Computed values

B$_{2}$Al$_{4}$P$_{5}$As (space group P3m1) was studied in optB86b-vdW, where its cell volume per atom equals 18 Å3/atom.
NiAlAs (space group F$\bar{4}$3m) was studied in DFT-PBEsol, where its near-Fermi-level density of states (DOS, window half-width ≈ 0.2 eV) equals 0.240 states/eV per atom, its average Fermi velocity equals 5.999 10⁵ m/s, its G$_{VRH}$ equals 45.26 GPa, its polycrystalline Young's modulus (Hill) equals 121.5 GPa, its C$_{11}$ equals 170.7 GPa and its C$_{12}$ equals 106.4 GPa.
Within DFT-HSE06, Mg3Pb2HgS6 (space group P3m1) (on the lattice of Mg3Cd2HgS6) (remark: without LO-TO splitting) is found to have a highest phonon wavenumber at q = 0 (without LO–TO splitting) of 413 cm^-1.
Li$_{2}$NaInCl$_{6}$ (space group R3) ((10$\bar{1}$0) plane strained biaxially by -0.8%) was studied in DFT-PBEsol, where its lowest optical phonon frequency at Γ (imaginary shown as negative) equals 88.78 cm^-1.
MgH$_{4}$O$_{2}$Br$_{2}$ (space group C2/m) (lattice fixed to that of MgH$_{4}$O$_{2}$I$_{2}$) was studied in DFT (LDA), where its theoretical direct gap E$_{g}$,dir equals 3.795 eV.
Within DFT-HSE06, α-MoCl$_{3}$ is found to have a theoretical E$_{gap}$ of 3.4 eV.
LaRuP (space group P4/nmm) was studied in DFT-PBEsol (remark: without LO-TO splitting), where its highest phonon wavenumber at q = 0 (without LO–TO splitting) equals 356 cm^-1.
Within DFT-HSE06, In$_{4}$AlN$_{5}$ (space group I$\bar{4}$m2) is found to have a theoretical direct gap E$_{g}$,dir of 1.062 eV.